According to r2SCAN, a Ge vacancy with added 3 H near the interface of pseudomorphic Si0.5Ge0.5 on Si(001) (distance from interface 1 into the Si₀.₅Ge₀.₅: 3.5 Å) (remark: one site in one model; this method missed its lab check) has a Ge-H bond length (charge state -1) of 1.551 Å, a harmonic Ge-H stretch wavenumber (charge state -1) of 1834 cm-1, an anharmonic Ge-H stretch wavenumber (charge state -1) of 1655 cm-1, a harmonic Ge-D stretch wavenumber (charge state -1) of 1306 cm-1 and an anharmonic Ge-D stretch wavenumber (charge state -1) of 1218 cm-1.